Computed values

Formula  Symmetry  System  Method  Remark  Result
monoclinic As2 Ga3 In2 N3  Cm  -  DFT-PBEsol  -  electronic density of states near the Fermi level (within about 0.2 eV) 0.094 states/eV per atom; polycrystalline shear modulus in the Voigt-Reuss-Hill approximation 46.02 GPa; polycrystalline Young's modulus (Hill) 120.5 GPa; Poisson's ratio ν_H in the Hill approximation 0.309; H_V (empirical estimate) 6.949 GPa; polycrystalline longitudinal elastic wave velocity v_l 5.164 km/s
orthorhombic As1 Co2 La1 N1  Cmcm  (100) slab, slab thickness = 5.6 Å  r²SCAN+rVV10  -  electronic density of states near the Fermi level (within about 0.2 eV) 0.508 states/eV per atom; degree of spin polarisation around E_F -12.13 %; largest local magnetic moment (spin contribution) 1.263 Bohr magnetons
cubic Ga2 N1 Sc6  Fm3̄m  -  DFT-r2SCAN  -  electronic density of states near the Fermi level (within about 0.2 eV) 0.903 states/eV per atom
trigonal Ir3 Mg2 Sb1  P3̄m1  (101̄0) slab, slab thickness = 11.5 Å  DFT-HSE06  -  electronic density of states near the Fermi level (within about 0.2 eV) 0.284 states/eV per atom
trigonal Pd2 Pt7  P3̄1m  (0001) slab, slab thickness = 6.8 Å  DFT (LDA)  -  electronic density of states near the Fermi level (within about 0.2 eV) 2.497 states/eV per atom
Zr3Sn  -  (001) film, about 10 Å thick, with Ge for the outermost Sn  MGGAC  -  electronic density of states near the Fermi level (within about 0.2 eV) 1.031 states/eV per atom
tetragonal Mg1 Ru2 Sc3  P4/mmm  (110) slab, slab thickness = 9.1 Å  optPBE-vdW  doubtful  electronic density of states near the Fermi level (within about 0.2 eV) 0.853 states/eV per atom
PdNi3  C2/m  -  DFT-r2SCAN  -  electronic density of states near the Fermi level (within about 0.2 eV) 0.806 states/eV per atom; Fermi-surface average of v_F 3.724 10⁵ m/s; degree of spin polarisation around E_F -65.31 %; polycrystalline shear modulus in the Voigt-Reuss-Hill approximation 86.53 GPa; polycrystalline Young's modulus (Hill) 225.6 GPa; largest local magnetic moment (spin contribution) 0.909 Bohr magnetons
Fe5 Rh1  -  slab model of the (100) surface, roughly 13 angstroms thick  DFT-PBEsol  -  electronic density of states near the Fermi level (within about 0.2 eV) 1.017 states/eV per atom; degree of spin polarisation around E_F -17.10 %; largest local magnetic moment (spin contribution) 2.960 Bohr magnetons
rhombohedral Sc4 Si1 Zn3  R3̄m  (101̄0) slab, slab thickness = 6.7 Å  DFT-PBEsol  -  electronic density of states near the Fermi level (within about 0.2 eV) 0.912 states/eV per atom
monoclinic Ge4 Ir2 Ni1  C2/m  -  HISS  -  electronic density of states near the Fermi level (within about 0.2 eV) 0.226 states/eV per atom
hexagonal As1 Hf2  P6̄2m  -  TASK  -  electronic density of states near the Fermi level (within about 0.2 eV) 0.677 states/eV per atom
La5 Sc1 Zn4  -  slab model of the (110) surface, roughly 8 Å in thickness, outermost Zn sites occupied by Cd  DFT-HSE06  -  electronic density of states near the Fermi level (within about 0.2 eV) 0.747 states/eV per atom
Ta2N  P-31m  -  vdW-DF-cx  -  electronic density of states near the Fermi level (within about 0.2 eV) 0.334 states/eV per atom
tetragonal Ag4 Se5 Sn1  I4/m  (001) slab, slab thickness = 8.2 Å  DFT-r2SCAN  -  electronic density of states near the Fermi level (within about 0.2 eV) 0.548 states/eV per atom
hexagonal C2 Ga1 Se1 Ti4  P6̄m2  (112̄0) slab, slab thickness = 4.7 Å  DFT-PBEsol  -  electronic density of states near the Fermi level (within about 0.2 eV) 0.766 states/eV per atom
As2 Co2 Ni3  -  slab model of the (010) surface, approximately 11 Å thick, indexed in the ordered unit cell, with Fe on the outermost Co sites  DFT-r2SCAN  -  electronic density of states near the Fermi level (within about 0.2 eV) 0.622 states/eV per atom; degree of spin polarisation around E_F -24.33 %; largest local magnetic moment (spin contribution) 2.950 Bohr magnetons
Ca2Ir2Al3  C2/m  (001) surface, 12.8 Å film  r²SCAN+rVV10  doubtful  electronic density of states near the Fermi level (within about 0.2 eV) 0.426 states/eV per atom
rhombohedral Al3 Mo2 V2  R3̄m  -  SCAN+rVV10  -  electronic density of states near the Fermi level (within about 0.2 eV) 0.765 states/eV per atom
In2 Ni2 Sr1  -  slab model of the (001) surface, approximately 10 Å thick, indexed in the ordered unit cell, with Sn on the outermost In sites  DFT-HSE06  doubtful  electronic density of states near the Fermi level (within about 0.2 eV) 0.501 states/eV per atom
hexagonal Ag1 Al1 Y1  P6̄m2  (112̄0) slab, slab thickness = 6.9 Å  DFT-PBEsol  doubtful: the cells may differ in a second way, such as a distortion that only some of them made, so their differences needn't come from the stated change  electronic density of states near the Fermi level (within about 0.2 eV) 0.888 states/eV per atom
As1 Pd1 Y1  -  slab model of the (100) surface, approximately 14 Å thick, indexed in the ordered unit cell, with Lu on the outermost Y sites  DFT-r2SCAN  -  electronic density of states near the Fermi level (within about 0.2 eV) 0.202 states/eV per atom
hexagonal B1 Ir1  P6̄m2  -  r²SCAN+SOC  -  electronic density of states near the Fermi level (within about 0.2 eV) 0.364 states/eV per atom; Fermi-surface average of v_F 4.217 10⁵ m/s
rhombohedral Ca1 Ga1 Pd1 Zn1  R3m  (112̄0) slab, slab thickness = 4.3 Å  DFT-PBEsol  doubtful  electronic density of states near the Fermi level (within about 0.2 eV) 0.726 states/eV per atom
monoclinic Bi1 Co1 Zr3  P2₁/m  (001) slab, slab thickness = 13.9 Å  HSEsol  -  electronic density of states near the Fermi level (within about 0.2 eV) 0.677 states/eV per atom
La1 Sn1  -  slab model of the (001) surface, roughly 13 Å in thickness, outermost La sites occupied by Ba  HSEsol  -  electronic density of states near the Fermi level (within about 0.2 eV) 0.734 states/eV per atom
tetragonal Ni8 Ru1  I4/mmm  -  DFT-r2SCAN  -  electronic density of states near the Fermi level (within about 0.2 eV) 0.860 states/eV per atom; degree of spin polarisation around E_F -56.22 %; largest local magnetic moment (spin contribution) 1.608 Bohr magnetons
monoclinic Co1 Te1 Y3  P2₁/m  (110) slab, slab thickness = 13.8 Å  DFT-HSE06  -  electronic density of states near the Fermi level (within about 0.2 eV) 0.650 states/eV per atom
MnFeB2  Amm2  (010) surface, 8.7 Å film  MS-PBEl  -  electronic density of states near the Fermi level (within about 0.2 eV) 0.416 states/eV per atom; degree of spin polarisation around E_F -11.00 %; largest local magnetic moment (spin contribution) 3.436 Bohr magnetons
Y3Pd2Al  P4/mmm  -  MS-B86bl  -  electronic density of states near the Fermi level (within about 0.2 eV) 0.600 states/eV per atom
hexagonal As1 Fr3  P6₃/mmc  (0001) slab, slab thickness = 5.7 Å  DFT-PBEsol  -  electronic density of states near the Fermi level (within about 0.2 eV) 0.921 states/eV per atom
TaWMo2C4  P3m1  -  DFT-PBEsol  -  electronic density of states near the Fermi level (within about 0.2 eV) 0.339 states/eV per atom; polycrystalline shear modulus in the Voigt-Reuss-Hill approximation 226.3 GPa; polycrystalline Young's modulus (Hill) 562.4 GPa; stiffness matrix element C11 613.2 GPa; stiffness matrix element C12 249.0 GPa; stiffness matrix element C13 171.2 GPa